DFT results

InAs (F-43m) with Ge on 6.25% of the In sites (1.1×10²¹ cm⁻³), periodic array of neutral dopants, at the undoped r2SCAN+rVV10 lattice, no spin-orbit coupling
functional: HSE06 on r²SCAN geometries
remark: not checked against measurements; the sampled k-points may miss some valleys
EF − EC (undoped host with the same number of electrons in jellium): 1.519 eV

heavily antimony-doped 3C-SiC (F-43m, doping concentration 1.5×10²¹ cm⁻³, 3.12% Si-site substitution), neutral dopants on a regular lattice, r2SCAN cell of the dopant-free crystal, SOC off
functional: HSE06 on r²SCAN geometries
remark: not checked against measurements
Fermi energy referenced to the CBM (RBA, dopant-free host, same electron density): 0.658 eV
density of states at EF with the host bands unperturbed and EF shifted to give the same electron concentration: 3.9e+21 per eV per cm³

Si3Ge (P-4m2) with P on 2.08% of the Ge sites (2.5×10²⁰ cm⁻³), ordered alloy, periodic array of neutral dopants, at the undoped r2SCAN lattice, no spin-orbit coupling
functional: r²SCAN
remark: not checked against measurements; the sampled k-points may miss some valleys
EF − EC (undoped host with the same number of electrons in jellium): 0.252 eV

silicon-doped R3m InGaZnO4 with a dopant concentration of 1.4×10²¹ cm⁻³ (11.1% of the indium sites), host crystal with unmixed Ga and Zn layers at its undoped r2SCAN lattice constants, regularly spaced neutral dopants, without spin-orbit effects
functional: LAK on r²SCAN geometries
remark: not checked against measurements
EF − EC (undoped host with the same number of electrons in jellium): 1.312 eV

ZnO (P63mc) with I on 6.25% of the O sites (2.6×10²¹ cm⁻³), periodic array of neutral dopants, at the undoped r2SCAN lattice, no spin-orbit coupling
functional: TASK on r²SCAN geometries
remark: not checked against measurements; the Fermi level is uncertain
height of the Fermi level above the conduction band bottom: 1.518 eV

P6₃mc phase of GaN with 1.39% of its nitrogen atoms replaced by selenium (6.1×10²⁰ cm⁻³), neutral dopants on a regular lattice, r2SCAN cell of the dopant-free crystal, SOC off
functional: LAK on r²SCAN geometries
remark: not checked against measurements
EF − EC (undoped host with the same number of electrons in jellium): 0.931 eV

In2O3 (Ia-3) doped on In sites at an atomic ratio Zr/(Zr + In) = 6.25% (1.9×10²¹ cm⁻³), ordered neutral dopants, site CN = 6 (O neighbors), undoped-host lattice (r2SCAN), site sym. 2, w/o SOC
functional: HSE06 on r²SCAN geometries
remark: not checked against measurements; another form is close in energy, and other methods may prefer it
EF − EC (undoped host with the same number of electrons in jellium): 1.774 eV

C2/m β-Ga2O3 with 4.17% Hf-for-Ga substitution (1.6×10²¹ dopants per cm³), periodically repeated neutral dopants, site with 6 O neighbors and point symmetry m, r2SCAN lattice constants of the pristine host, no SOC
functional: HSE06 on r²SCAN geometries
remark: not checked against measurements
Fermi energy referenced to the CBM (RBA, dopant-free host, same electron density): 1.371 eV
density of states at EF with the host bands unperturbed and EF shifted to give the same electron concentration: 2.2e+21 per eV per cm³

ZnO (P63mc) with Zr on 6.25% of the Zn sites (2.6×10²¹ cm⁻³), periodic array of neutral dopants, at the undoped r2SCAN lattice, no spin-orbit coupling
functional: HSE06 on r²SCAN geometries
remark: not checked against measurements
Fermi energy referenced to the CBM (RBA, dopant-free host, same electron density): 2.430 eV
density of states at EF with the host bands unperturbed and EF shifted to give the same electron concentration: 4.8e+21 per eV per cm³

Bi-doped Si (Fd-3m, 7.7×10²⁰ cm⁻³, 1.56 at.% substitutional Bi), neutral dopants on a regular lattice, r2SCAN cell of the dopant-free crystal, SOC off
functional: r²SCAN
remark: not checked against measurements
Fermi energy referenced to the CBM (RBA, dopant-free host, same electron density): 0.237 eV
density of states at EF with the host bands unperturbed and EF shifted to give the same electron concentration: 6e+21 per eV per cm³

heavily doped GaAs (F-43m) with 3.12% substitution of As by Te ([Te] = 6.9×10²⁰ cm⁻³), neutral dopants on a regular lattice, r2SCAN cell of the dopant-free crystal, SOC off
functional: r²SCAN
remark: not checked against measurements; the sampled k-points may miss some valleys
height of the Fermi level above the conduction band bottom: 0.725 eV

InP (F-43m) with Se on 6.25% of the P sites (1.2×10²¹ cm⁻³), periodic array of neutral dopants, at the undoped r2SCAN+rVV10 lattice, no spin-orbit coupling
functional: HSE06 on r²SCAN geometries
remark: not checked against measurements; the sampled k-points may miss some valleys
EF − EC (undoped host with the same number of electrons in jellium): 1.104 eV

heavily doped InP (F-43m) with 3.12% substitution of P by Te ([Te] = 6.1×10²⁰ cm⁻³), periodic dopant array, charge state q = 0, cell fixed to the undoped r2SCAN+rVV10 lattice, no SOC
functional: HSE06 on r²SCAN geometries
remark: not checked against measurements; the sampled k-points may miss some valleys
height of the Fermi level above the conduction band bottom: 0.983 eV

SnO2 (P42/mnm) with F on 2.08% of the O sites (1.1×10²¹ cm⁻³), periodic array of neutral dopants, at the undoped r2SCAN lattice, no spin-orbit coupling
functional: LAK on r²SCAN geometries
remark: not checked against measurements
EF − EC (undoped host with the same number of electrons in jellium): 1.253 eV

N-site-doped GaN (P63mc, [O]/([O]+[N]) = 6.25%, N_O = 2.7×10²¹ cm⁻³), neutral dopants on a regular lattice, r2SCAN cell of the dopant-free crystal, SOC off
functional: TASK on r²SCAN geometries
remark: not checked against measurements
Fermi energy referenced to the CBM (RBA, dopant-free host, same electron density): 1.897 eV
density of states at EF with the host bands unperturbed and EF shifted to give the same electron concentration: 3.5e+21 per eV per cm³

niobium-doped R3m InGaZnO4 with a dopant concentration of 1.4×10²¹ cm⁻³ (11.1% of the zinc sites), host crystal with unmixed Ga and Zn layers at its undoped r2SCAN lattice constants, regularly spaced neutral dopants, without spin-orbit effects
functional: TASK on r²SCAN geometries
remark: not checked against measurements; the Fermi level is uncertain
height of the Fermi level above the conduction band bottom: 1.240 eV